Simulation summary

1. ZrGe2O6 [Cm, No. 8]: r²SCAN density 5.622 g/cm³, mean distance to the nearest neighbour 1.863 Å, lattice constant a 9.528 Å, lattice constant b 3.594 Å, lattice constant c 6.594 Å, β of the conventional cell 119.5 °
2. CsNaH2I4 [I422]: r²SCAN density 3.673 g/cm³, mean distance to the nearest neighbour 2.383 Å, lattice constant a 8.176 Å, lattice constant c 9.003 Å, mean distance from the Na site to its 8 nearest neighbours 3.792 Å